First-principles data

We ran r2SCAN+U+rVV10 on Fe3(HPO4)(H2PO4)(OH)6 [Cm] and found that its magnetic moment per atom is 0.00 Bohr magnetons per atom.
We ran r2SCAN+U on LiMn2Ti3O8 [C2/m] and found that its cell volume per atom is 11.1 Å^3/atom.
When PdSb2 (Pa-3) is measured, the band gap is 0 eV (a metal, no gap). We ran DFT (r2SCAN) on PdSb2 [Pa-3] and found that its computed bandgap energy is 0.00 eV.
When Cs2P4O11 [C2] is calculated with DD-r2SCANH with spin-orbit coupling, the bandgap difference (lowest direct − fundamental, DD-r2SCANH) is 0.00 eV.
We ran DFT (r2SCAN) on CsLiHfSe2S [Cmcm] and found that its computed bandgap energy is 1.74 eV.
We ran r2SCANh on Ca2BiInO6 [R-3] and found that its computed bandgap energy is 2.47 eV.
We ran r2SCAN+rVV10 on ZnInTe2Br [I-42d] and found that its cell volume per atom is 32.1 Å^3/atom.
We ran DFT (r2SCAN) on MoCrP [Pnma] and found that its maximum local magnetic moment is 1.93 μB, its volume magnetization μ_0M is 0.00 T, its absolute DOS spin polarization at E_F is 0.0 % and its FM stabilisation energy against the most favourable competing order is -40 meV per magnetic atom.